Mobile electrons in Ho2O2Se (space group P-3m1) was studied in r2SCAN with spin–orbit coupling, where its Seebeck coefficient α for a doping density of 1e+18/cm³ at 900 K equals -650 μV K⁻¹, its Seebeck coefficient α for a doping density of 1e+19/cm³ at 900 K equals -452 μV K⁻¹, its Seebeck coefficient α for a doping density of 1e+20/cm³ at 900 K equals -260 μV K⁻¹ and its Seebeck coefficient α for a doping density of 1e+21/cm³ at 900 K equals -104 μV K⁻¹.